Computed values

r2SCAN meta-GGA gives lead gallium niobium oxide (Pb<sub>2</sub>GaNbO<sub>6</sub>) in R3 a computed E<sub>g</sub> of 3.04 eV. HSE06 hybrid DFT predicts that Cu1 Po1 in P6<sub>3</sub>mc has a computed E<sub>g</sub> of 0.00 eV. r²SCAN+rVV10 predicts that lithium bismuth gallium oxide (Li<sub>7</sub>BiGa<sub>4</sub>O<sub>12</sub>) in Pmn2<sub>1</sub> has a computed E<sub>g</sub> of 2.05 eV. HSE06 hybrid DFT predicts that magnesium beryllium iodide (MgBeI<sub>4</sub>) in I222 has a computed E<sub>g</sub> of 5.00 eV. HSE06 hybrid DFT predicts that cesium monosilicide (CsSi) in P-43n has a computed E<sub>g</sub> of 2.20 eV. HSE06 hybrid DFT gives Ba2 O6 Pb1 Te1 in C2/m a computed E<sub>g</sub> of 2.92 eV. r2SCAN meta-GGA gives radium barium oxide (Ra<sub>7</sub>Ba<sub>25</sub>O<sub>32</sub>) in R-3m a computed E<sub>g</sub> of 2.30 eV. HSE06 hybrid DFT predicts that Sn3GeSe4 in Pmc21 has a computed E<sub>g</sub> of 1.15 eV. r2SCAN meta-GGA gives As1 O5 Sb1 in P2<sub>1</sub>2<sub>1</sub>2<sub>1</sub> a computed E<sub>g</sub> of 2.82 eV. r2SCAN meta-GGA predicts that cobalt tin germanide (CoSnGe) in F-43m has a computed E<sub>g</sub> of 0.00 eV. HSE06 hybrid DFT gives sodium tetrasilicate (Na<sub>2</sub>Si<sub>4</sub>O<sub>9</sub>) in P6<sub>3</sub>/m a computed E<sub>g</sub> of 6.14 eV. HSE06 hybrid DFT gives calcium manganese zinc arsenide (Ca<sub>7</sub>Mn<sub>16</sub>ZnAs<sub>16</sub>) in Cm a computed E<sub>g</sub> of 0.71 eV. HSE06 hybrid DFT gives Ba2 O12 Si3 Ti2 in P2<sub>1</sub>3 a computed E<sub>g</sub> of 4.82 eV. HSE06 hybrid DFT predicts that tin germanide (Sn<sub>3</sub>Ge<sub>20</sub>) in Pm-3n has a computed E<sub>g</sub> of 1.75 eV. r2SCAN meta-GGA predicts that cadmium beryllium oxide (Cd<sub>3</sub>BeO<sub>4</sub>) in Pnma has a computed E<sub>g</sub> of 0.87 eV. r2SCAN meta-GGA predicts that B9 Cr2 P13 in P3m1 has a computed E<sub>g</sub> of 0.00 eV. r2SCAN meta-GGA predicts that Fe<sub>10</sub>Pt<sub>17</sub>Al<sub>3</sub> intermetallic in C2 has a computed E<sub>g</sub> of 0.00 eV. HSE06 hybrid DFT predicts that magnesium tungsten nitride (MgWN<sub>2</sub>) in R3m has a computed E<sub>g</sub> of 0.88 eV. HSE06 hybrid DFT gives Cs2 Mg1 S4 Si1 in Fddd a computed E<sub>g</sub> of 4.37 eV. r2SCAN meta-GGA gives Ti10Si3B17 in P-3m1 a computed E<sub>g</sub> of 0.00 eV. r²SCAN+rVV10 gives Cd13 S12 Te1 in R-3 a computed E<sub>g</sub> of 0.41 eV. GGA-PBEsol gives hafnium germanide (Hf<sub>17</sub>Ge<sub>18</sub>) in P2<sub>1</sub> a computed E<sub>g</sub> of 0.00 eV. DD-r²SCANH with spin-orbit coupling predicts that calcium hafnium nitride (CaHfN<sub>2</sub>) in R-3m has a computed E<sub>g</sub> of 1.56 eV. HSE06 hybrid DFT gives Ag2 Ge13 O24 in P2<sub>1</sub>/c a computed E<sub>g</sub> of 0.00 eV.